First-principles data

Compound  System  Theory  Remark  Apparent activation energy relative to the separated reactants [eV]  Surface reaction barrier starting from the adsorbed state [eV]
amorphous SiO2 with 4.1 OH per nm²  reaction O-H* + Hf(NMe2)4 → O-Hf(NMe2)3* + HNMe2 (Hf(NMe2)4 = tetrakis(dimethylamido)hafnium) at a full inhibitor layer of 2,2,6,6-tetramethyl-3,5-heptanedione (enol) (bound by Hthd + OH* → C11H19O2* + H2O; 1.4 per nm²), 1.45 nm² cell  HSE06-D3(BJ)//r2SCAN+rVV10  not checked against measurements; from a constrained structure, not a true saddle; one patch of a glass that a learned potential made; the reference layer relaxed to a lower form; the slab has a lower form  0.37  1.27